Simulation summary

According to r2SCAN+rVV10, the interface between Mo(110) and WC-terminated W2C(110) has a work of separation of 5.21 J m⁻², a work of adhesion (capped at twice the metal surface energy) of 5.21 J m⁻², a θ_c of 57 deg and an equilibrium interfacial distance d_0 of 1.55 Å.
According to r2SCAN+rVV10, rhombohedral CsICl2(11-20) with an orthorhombic Cu3Al(100) overlayer has a smallest cross-interface atomic separation of 2.23 Å and an interface dipole potential of 0.08 eV.